First-principles data

[r2SCAN] melt-quenched amorphous (Al2O3)0.69(Ta2O5)0.31 (remark: a learned potential made the glass): static dielectric constant = 11.7
[r2SCAN] melt-quenched amorphous GeO2–TiO2–HfO2 (52 mol% GeO2, 30 mol% TiO2, 18 mol% HfO2) (remark: a learned potential made the glass): static dielectric constant = 11.2
[r2SCAN] melt-quenched amorphous (TiO2)0.568(ZnO)0.295(Ta2O5)0.136 (remark: a learned potential made the glass): static dielectric constant = 22.3
[r2SCAN] melt-quenched amorphous (In2O3)0.429(GeO2)0.4(SnO2)0.171 (remark: a learned potential made the glass): static dielectric constant = 14.0
[r2SCAN] melt-quenched amorphous (Ta2O5)0.111(TeO2)0.889 (remark: a learned potential made the glass): static dielectric constant = 23.7
[r2SCAN] amorphous Ge31Sb13Se39Te17 (remark: a learned potential made the glass): static dielectric constant = 22.0
[r2SCAN] melt-quenched amorphous Si0.61Al0.39O0.87N0.63 (remark: a learned potential made the glass): static dielectric constant = 7.54
[r2SCAN] melt-quenched amorphous (La2O3)0.17(TeO2)0.83 (remark: a learned potential made the glass): static dielectric constant = 22.1
[r2SCAN] melt-quenched amorphous (B2O3)0.316(SiO2)0.487(GeO2)0.197 (remark: a learned potential made the glass): static dielectric constant = 3.85
[r2SCAN] amorphous Sb20Ge10Se70 (remark: a learned potential made the glass): static dielectric constant = 14.2
[r2SCAN] amorphous Hf46Al32Si22 oxide (remark: a learned potential made the glass): static dielectric constant = 12.2
[r2SCAN] melt-quenched amorphous (SiO2)0.81(Al2O3)0.155(P2O5)0.036 (remark: a learned potential made the glass): static dielectric constant = 4.29
[r2SCAN] melt-quenched amorphous (Al2O3)0.437(Nb2O5)0.244(HfO2)0.235(SiO2)0.084 (remark: a learned potential made the glass): static dielectric constant = 12.7
[r2SCAN] melt-quenched amorphous (TiO2)0.857(Ta2O5)0.086(Al2O3)0.057 (remark: a learned potential made the glass): static dielectric constant = 27.9
[r2SCAN] amorphous In59Al22Sn19 oxide (remark: a learned potential made the glass): static dielectric constant = 15.1
[r2SCAN] melt-quenched amorphous (Ta2O5)0.37(GeO2)0.63 (remark: a learned potential made the glass): static dielectric constant = 11.7